Simulation summary

Formula; System; Theory; Remark; C_Q(¹⁷O) [MHz]
amorphous gallium zinc oxide with an atomic Ga:Zn ratio of 1:5; O atom (bonded to 1 Ga and 3 Zn at 1.89 to 2.09 Å), no defects, quench #4; LAK on r2SCAN geometries; "such values missed their lab check; a learned potential made the glass"; -0.83